First-principles data

* AsCoSc2 (No. 38), (010) plane strained biaxially by -1.2%: WC density of states within about 0.2 eV of the Fermi level 0.782 states/eV per atom, mean Fermi velocity 2.164 10⁵ m/s
* L12 TiAl3 (Pm-3m): mBEEF density of states within about 0.2 eV of the Fermi level 0.543 states/eV per atom, mean Fermi velocity 5.401 10⁵ m/s
* Al2Cu2IrRu (No. 42): HSEsol density of states within about 0.2 eV of the Fermi level 0.264 states/eV per atom
* CoIn6 (No. 123), under uniaxial strain of -2% in the [100] direction: r2SCAN density of states within about 0.2 eV of the Fermi level 0.637 states/eV per atom, energy relative to the unstrained cell 2.232 meV/atom, uniaxial stress, positive in tension -1.161 GPa
* Rb2TlAuH6 (Fm-3m): r2SCAN density of states within about 0.2 eV of the Fermi level 0.179 states/eV per atom, shear modulus (Hill average) 20.44 GPa, Young's modulus (Hill average) 48.53 GPa, Poisson's ratio (Hill average) 0.187, longitudinal speed of sound in a polycrystal 2.921 km/s, transverse speed of sound in a polycrystal 1.812 km/s
* CoW5 (No. 65), under uniaxial strain of -1.5% in the [100] direction: HSE06 density of states within about 0.2 eV of the Fermi level 0.373 states/eV per atom, spin polarisation near the Fermi level 16.75 %, largest spin moment on one atom 2.070 μB
* Co5Ge (No. 164), P = 5 GPa: HSE06 density of states within about 0.2 eV of the Fermi level 0.404 states/eV per atom, spin polarisation near the Fermi level -43.95 %, largest spin moment on one atom 2.219 μB
* In5N2P2Sb (No. 119): r2SCAN density of states within about 0.2 eV of the Fermi level 0.191 states/eV per atom
* CdCoLa2Mg (No. 123): mBEEF density of states within about 0.2 eV of the Fermi level 0.817 states/eV per atom
* AlCoRuTa (No. 47), in the TaRuCoCu lattice: HSE06 (remark: doubtful: a missing or small moment may come from starting with too little spin, or none) density of states within about 0.2 eV of the Fermi level 0.360 states/eV per atom, largest spin moment on one atom 0.118 μB
* AuCu2Li (No. 119), (110) plane strained biaxially by +1.6%: LDA density of states within about 0.2 eV of the Fermi level 0.264 states/eV per atom, mean Fermi velocity 9.729 10⁵ m/s
* Ag3C (No. 182): r2SCAN density of states within about 0.2 eV of the Fermi level 0.623 states/eV per atom
* InPtTi (No. 194): PBEsol density of states within about 0.2 eV of the Fermi level 0.667 states/eV per atom
* Co3Se2 (No. 63): PBEsol density of states within about 0.2 eV of the Fermi level 0.870 states/eV per atom, spin polarisation near the Fermi level 1.19 %, largest spin moment on one atom 0.324 μB
* uranium nitride chloride (UNCl) (No. 129): PBEsol+SOC (remark: doubtful) density of states within about 0.2 eV of the Fermi level 1.480 states/eV per atom
* Ir2Mg2ScTiZn2 (No. 115): r2SCAN density of states within about 0.2 eV of the Fermi level 0.591 states/eV per atom, shear modulus (Hill average) 49.71 GPa, Young's modulus (Hill average) 132.0 GPa, elastic constant C11 214.0 GPa, elastic constant C12 58.98 GPa, elastic constant C13 111.2 GPa